Simulation summary

the third intermediate in the aqueous cleavage of the Si-N bond of Si(NH2)3-NHSiH3 (a cluster model of silicon nitride) by HF2⁻ (3 further explicit waters, etchant at 1 mol/L, associative path; at this point: adduct) was studied in B3LYP-D4/C-PCM, where its silicon–nitrogen separation along the bond to the leaving group equals 2.090 Å, its Si–F bond distance (new bond) equals 1.715 Å and its angle of the new bond relative to the bond to the leaving group equals 178 °.

Within r2SCAN + Landauer transport, the asymmetric 71° grain boundary (1 0 1)/(-4 3 -5) in D022 Al3Ti (remark: this method missed its lab check on pure metals' clean boundaries) is found to have an areal resistance of 2.72 fΩ m², an average electron reflection coefficient, incident from the (1 0 1) grain of 60.1 %, an average electron reflection coefficient, incident from the (-4 3 -5) grain of 57.8 % and an area-normalised Landauer conductance, G/A of 0.2168 ×10¹⁵ S/m².

Within HSE, an O vacancy in amorphous In-Ga oxide (In:Ga = 1:2) (mean over 5 sites with 3 Ga around the O site) (remark: a learned potential made the glass; not checked against measurements) is found to have a lowest one-hop vacancy diffusion barrier, q = +2 of 0.73 eV.

The La_Zr defect in baddeleyite (ZrO2) (defect charge of -1) was studied in r²SCAN (remark: such values missed their lab check), where its initial-state ΔBE(O 1s) vs. defect-free crystal (single atom at r = 4.6 Å from defect center) equals -0.38 eV.

Within r2SCAN+rVV10, a T-phase (P42/nmc) Hf0.5Zr0.5O2 (101) film with 3 layers of metal ions and vacuum on both sides (indices in the a, b, c = 3.6, 3.6, 5.2 Å setting, Hf/Zr alternating plane by plane, adsorbate-free) (remark: not checked against measurements; it may have no barrier to the lower form; only metastable; the k-mesh can miss a band edge) is found to have an ionisation energy on the higher-vacuum-level side of 7.17 eV, an ionisation potential referenced to the lower of the two faces' vacuum levels of 7.13 eV, an EEA on the high-vacuum-level side of the film of 2.76 eV, an electron affinity (E_vac − EC), lower-E_vac surface of 2.71 eV and a theoretical band gap (counting any surface states) of 4.41 eV.

Within B2GP-PLYP-D3(BJ)//ωB97X-D3(BJ), the gas-phase dissociative ionization e⁻ + c-C4H2F4 → C4H2F3 (SMILES F[C]1C=CC1(F)F) + F⁺ + 2 e⁻ (parent molecule: 3,3,4,4-tetrafluorocyclobutene) (remark: this method's mean absolute error is over its lab check's limit) is found to have a thermochemical onset at 0 K of 22.22 eV.

Within DFT-LDA, monoclinic (P21/c) ZrO2 with Mn on 9.38% of the cation sites and compensating vacancies on 4.69% of the O sites (stress-free, one quasi-random Zr29Mn3O61 cell) (remark: not checked against measurements; the gap is narrow, which makes responses unsure) is found to have a mean high-frequency relative permittivity of 5.41.

Within PBE0-D3(BJ)//ωB97X-D3(BJ), the dissociative (e,2e) reaction of gas-phase B2Cl4 leading to neutral BCl2BCl and the Cl⁺ ion (parent molecule: diboron tetrachloride) (remark: not checked against measurements) is found to have a thermochemical onset at 0 K of 17.62 eV.

Within HSE, the F_i–H_i complex in GaN (charge +1, spin 1/2, about C1 symmetry, nucleus: F with 2 Ga at 1.88 to 1.91 Å and 1 N at 2.07 Å, part of the defect, 2.07 Å from the atom with the most spin) (remark: a lower, rearranged state exists; in a test radical the isotropic part was over 25% off the all-electron value) is found to have a smallest-magnitude principal value of the ¹⁹F hyperfine tensor of 346 MHz, a middle-magnitude ¹⁹F HFC tensor principal component of 350 MHz, a largest-magnitude principal value of the ¹⁹F hyperfine tensor of 881 MHz and a core spin-polarization component of the ¹⁹F isotropic HFCC of -118 MHz.

An O atom (bonded to 1 Ga and 2 Zn; 2.82 Å from the defect) at an O vacancy (charge 0; the missing O was bonded to 3 Ga; nearest metals Ga at 1.4 Å, Ga at 1.7 Å, Ga at 2.1 Å, Ga at 3.5 Å and Ga at 3.5 Å) in amorphous In-Ga-Zn-O (In:Ga:Zn = 1:3:2) was studied in HSE06 on r2SCAN geometries (remark: such values missed their lab check; a learned potential made the glass), where its ¹⁷O QCC (C_Q) equals 5.76 MHz.

TaRuTe4 in Pmn21 (r2SCAN structure, axes a < b < c) was studied in HSE (remark: without dispersion, so weakly bound layers or chains may lie too far apart), where its average carrier speed at the Fermi level equals 3.87 ×10⁵ m/s.

Within scalar-relativistic r2SCAN, an isolated pair of neutral Mg and Ni atoms (lowest electronic state found, positive if the Ni end is positive) is found to have a dipole moment at a separation of 0.45 Å of 0.64 D, a dipole moment at a separation of 0.5 Å of 0.77 D, a dipole moment at a separation of 0.6 Å of 1.20 D, a dipole moment at a separation of 0.7 Å of 2.29 D, a dipole moment at a separation of 0.8 Å of 3.93 D and a dipole moment at a separation of 0.9 Å of 2.42 D.